YCuI4 [C2/m] by r2SCAN+D4 -> formation enthalpy -1.12 eV atom⁻¹
SrHPO4 [P-1] by hybrid DFT (HSE06) -> formation enthalpy -2.47 eV atom⁻¹; vs experimental value: SrHPO4 (phase not stated): formation enthalpy -1805 kJ/mol, or -2.673 eV/atom (298 K)
TcTe7S4O27Cl [P1] by r2SCAN+rVV10 -> formation enthalpy -1.23 eV atom⁻¹
Ta32Se5S8 [C2/m] by r2SCAN+rVV10 -> formation enthalpy -0.54 eV atom⁻¹
Heusler LiPd2Si by DFT (r2SCAN) -> formation enthalpy -0.68 eV atom⁻¹
KBaBiWO6 [R3] by DFT (r2SCAN) -> formation enthalpy -2.28 eV atom⁻¹
KAg2SbS4 [I-42m] by DFT (r2SCAN) -> formation enthalpy -0.49 eV atom⁻¹
TlZnRhSe3 [R3m] by DFT (r2SCAN) -> formation enthalpy -0.60 eV atom⁻¹
BaDyCuTe3 [Cmcm] by r2SCAN+rVV10 -> formation enthalpy -1.48 eV atom⁻¹
In4GeTe4 [Pa-3] by r2SCAN+rVV10 -> formation enthalpy -0.34 eV atom⁻¹
Ni4Cu4GaAl7 [P4/mmm] by DFT (r2SCAN) -> formation enthalpy -0.42 eV atom⁻¹
Cs4TlPb2BiF12 [R-3] by PBE0 -> formation enthalpy -2.54 eV atom⁻¹
LiNiTi(PO4)2 [P2_1/m] by r2SCAN+U -> formation enthalpy -2.51 eV atom⁻¹
FePtP6 [C2/m] by BEEF-vdW -> formation enthalpy -0.44 eV atom⁻¹
KCa4Y3ZrSb3Se4Cl [P4/nmm] by DFT-LDA -> formation enthalpy -1.67 eV atom⁻¹
Ta16SiSe8 [P4mm] by r2SCAN+D4 -> formation enthalpy -0.46 eV atom⁻¹